* a shorted capacitor of wurtzite Al0.67Sc0.33N (0001) between Pt(111) electrodes, 8 cation planes thick, ordered alloy with zigzag chains of the rarer cation, fcc Pt strained to fit the film, abrupt single-domain model, polarized from bottom to top, with one N vacancy in the layer of cation plane 2 from the bottom, one per 55 Å², neutral cell: r2SCAN+rVV10 (remark: not checked against measurements) distance from the emptied site to the nearest Sc (after relaxation) 2.10 Å, distance from the emptied site to the nearest N (after relaxation) 2.62 Å, distance from the emptied site to the nearest Al (after relaxation) 1.84 Å